Computed values

When CaYPd2As2 (#164) is calculated with DFT-PBEsol, the E_form is -1.1 eV atom⁻¹.